DFT results

According to rVV10, a 2D sheet of PdP2S6 (C2) (3 layers) has an electron effective mass of 0.56 m_0.
According to HISS, a (001)-oriented film of HfCoAl2 (about 13 Å thick (on the ordered crystal's own axes), with Ga for the outermost Al) has a near-Fermi-level density of states (DOS, window half-width ≈ 0.2 eV) of 0.196 states/eV per atom.
At the PET-MAD-S 1.6 (machine-learned potential) level, Cs2TiBr5I (I4mm) shows a bulk modulus B0 of 11 GPa.
At the r²SCAN level, Ag4CuIn (P4/mmm) shows an E_form of 0.05 eV atom⁻¹.
According to PBEsol, Ti_{Al} in In4AlSb5 (I-4) (1 in 4) (remark: doubtful: the moment doesn't fit the electron count, so bands are partly filled on this k-mesh) has a net spin magnetic moment per cell of 0.750 μ_B and a largest atomic spin magnetic moment of 0.650 μ_B.
At the r2SCAN+rVV10+SOC level, O_{N} in ZnPbTi4N2 (P-6m2) (12.5% O) shows a near-Fermi-level density of states (DOS, window half-width ≈ 0.4 eV) of 0.561 states/eV per atom.
According to N12, a sheet of NaH2I (P21/m) (3 layers) has a computed energy gap of 4.32 eV.
At the optB88-vdW level, MgYCu (P-62m) shows a near-Fermi-level density of states (DOS, window half-width ≈ 0.4 eV) of 0.829 states/eV per atom.
At the r²SCAN level, Sc_{Sr} in SrCa2LaIr (P4/mmm) (16.7% Sc) shows a lattice constant a of 5.756 angstrom, a c of 5.500 angstrom, a ⟨dNN⟩ (dopant site, 12-fold coordination) of 3.881 angstrom and a relative change in mean atomic volume of -1.721 %.
According to PBEsol, Pb2CdS3(100) surface (Immm) (4.0 Å film) has a surface energy σ of 0.27 J/m².
According to HSE06, RhSn2(101) surface (I4/mcm) (6.4 Å film) has a near-Fermi-level density of states (DOS, window half-width ≈ 0.2 eV) of 0.316 states/eV per atom.
According to HSE06, Zn2PAt(110) surface (I-42d) (4.2 Å film) has a mean nearest-neighbour (NN) spacing of 2.381 angstrom, a distance between the top and bottom atomic planes of the slab of 2.653 angstrom and a minimum interatomic distance of 2.254 angstrom.
According to PBEsol, Fe2AlSi (P4/mmm) has a V/N of 10.8 Å^3/atom.
At the r²SCAN level, Li substituting for Nb in A15 Nb3Si (Pm-3n) (1 in 24) shows a near-Fermi-level density of states (DOS, window half-width ≈ 0.4 eV) of 0.870 states/eV per atom.
At the PBEsol level, V2MoAu(101) surface (P4/nmm) (9.0 Å film) shows a computed energy gap of 0.00 eV.
According to r²SCAN, Fe_{Ni} in Ni2Zn3Ge (Fd-3m) (1 in 8) (remark: doubtful) has a net spin magnetic moment per cell of 2.621 μ_B.